Calculations on copper indium diselenide (CuInSe2) (Pna2_1) with r2SCAN+rVV10 yield a crystal density of 5.77 g/cc, a decomposition energy ΔE_d (compound minus competing phases) of 7 meV atom⁻¹ and a cohesive energy (E_coh) of 3.58 eV/atom. When CuInSe2 (I-42d) is measured, the cohesive energy is 3.239 eV per atom (mass spectrometry). When CuInSe2 (chalcopyrite, I-42d) is measured, the density is 5.77 g/cm³.
With r²SCAN, we obtain for Na2TiMoO6 (P-31c) a crystal density of 3.90 g/cc and a cohesive energy (E_coh) of 5.43 eV/atom.
Calculations on Al8Th3Sr (P6/mmm) with r²SCAN yield a crystal density of 5.70 g/cc, a decomposition energy ΔE_d (compound minus competing phases) of 38 meV atom⁻¹, a cohesive energy (E_coh) of 4.44 eV/atom and a N(E_F) of 0.37 per eV per atom.
With r²SCAN, we obtain for LiNi5Sn3 (P3m1) a crystal density of 8.67 g/cc, a decomposition energy ΔE_d (compound minus competing phases) of 182 meV atom⁻¹, a cohesive energy (E_coh) of 3.89 eV/atom and a N(E_F) of 0.56 per eV per atom.
With r²SCAN, we obtain for Ni2Sn4Te (R-3m) a crystal density of 7.46 g/cc, a decomposition energy ΔE_d (compound minus competing phases) of 107 meV atom⁻¹, a cohesive energy (E_coh) of 3.61 eV/atom and a N(E_F) of 0.52 per eV per atom.
Calculations on MoHfB4 (P6/mmm) with r²SCAN yield a crystal density of 9.49 g/cc, a cohesive energy (E_coh) of 6.78 eV/atom and a N(E_F) of 0.353 per eV per atom.
With r²SCAN, we obtain for CoAlB (Cmcm) a crystal density of 5.33 g/cc, a decomposition energy ΔE_d (compound minus competing phases) of 188 meV atom⁻¹, a cohesive energy (E_coh) of 4.99 eV/atom and a N(E_F) of 0.35 per eV per atom.
With r²SCAN, we obtain for Ba3HfO4(O2) (P2/m) a crystal density of 6.56 g/cc, a decomposition energy ΔE_d (compound minus competing phases) of 64 meV atom⁻¹ and a cohesive energy (E_coh) of 5.91 eV/atom.
Calculations on Ta3SiN (Cmcm) with r²SCAN yield a crystal density of 14.00 g/cc, a decomposition energy ΔE_d (compound minus competing phases) of 84 meV atom⁻¹, a cohesive energy (E_coh) of 7.51 eV/atom and a N(E_F) of 0.33 per eV per atom.
Calculations on MgZnSiO4 (Imma) with r²SCAN yield a crystal density of 4.54 g/cc, a decomposition energy ΔE_d (compound minus competing phases) of 72 meV atom⁻¹ and a cohesive energy (E_coh) of 5.34 eV/atom.
With r²SCAN, we obtain for Ta2Si3As (P21/m) a crystal density of 9.20 g/cc, a decomposition energy ΔE_d (compound minus competing phases) of 37 meV atom⁻¹, a cohesive energy (E_coh) of 5.93 eV/atom and a N(E_F) of 0.19 per eV per atom.
With r²SCAN, we obtain for NiY2Sb2 (P-4m2) a crystal density of 6.44 g/cc, a decomposition energy ΔE_d (compound minus competing phases) of 21 meV atom⁻¹, a cohesive energy (E_coh) of 4.73 eV/atom and a N(E_F) of 0.16 per eV per atom.
With r²SCAN, we obtain for Sn2TlKO3 (R3) a crystal density of 5.45 g/cc and a cohesive energy (E_coh) of 3.88 eV/atom.
With r²SCAN, we obtain for Ti2GaGeTe2 (P-4m2) a crystal density of 6.34 g/cc, a cohesive energy (E_coh) of 4.03 eV/atom and a N(E_F) of 0.267 per eV per atom.
Calculations on NbZr3P8 (Pm) with r²SCAN yield a crystal density of 5.19 g/cc, a decomposition energy ΔE_d (compound minus competing phases) of 51 meV atom⁻¹, a cohesive energy (E_coh) of 5.17 eV/atom and a N(E_F) of 0.26 per eV per atom.
With r2SCAN+rVV10, we obtain for Zr2TiC2 (P-3m1) a crystal density of 5.89 g/cc, a decomposition energy ΔE_d (compound minus competing phases) of 107 meV atom⁻¹, a cohesive energy (E_coh) of 7.26 eV/atom and a N(E_F) of 0.45 per eV per atom.